| Compound | Space group | System | Theory | Lattice thermal conductivity along the a axis within a single 100 nm grain [W/(m·K)] | κL ∥ b (within one 100 nm grain) [W/(m·K)] | Lattice thermal conductivity along the c axis within a single 100 nm grain [W/(m·K)] |
|---|---|---|---|---|---|---|
| Ba2Mg(BO3)2 | #166 | evaluated at temperature T = 600 K | r²SCAN | 1.9 | 1.9 | 1.0 |
| MgMnSi2O6 | #15 | evaluated at temperature T = 600 K | r2SCAN+U | 2.1 | 1.7 | 3.7 |
| magnesium fluorotitanate (MgTiF6) | #148 | evaluated at temperature T = 600 K | r²SCAN | 2.1 | 2.1 | 2.5 |
| ScGeSbO6 | #102 | evaluated at temperature T = 300 K | r²SCAN | 11 | 11 | 11 |
| TeSe | P1 | at 300 K | r2SCAN+rVV10 | 1.0 | 0.90 | 1.8 |
| AuCrS4 | #10 | evaluated at temperature T = 600 K | r²SCAN | 3.2 | 15 | 3.9 |
| Ca2VO4Cl | #57 | evaluated at temperature T = 600 K | r²SCAN | 1.1 | 1.7 | 1.2 |
| GaF3 | Cmcm | at 300 K | r²SCAN | 4.1 | 3.6 | 5.2 |